First-principles data

| Crystal | Symmetry | Functional | Calculated band gap with spin-orbit coupling [eV] |
|---|---|---|---|
| AsBiLa4Se2 | P2/m | r²SCAN+rVV10 | 0.00 |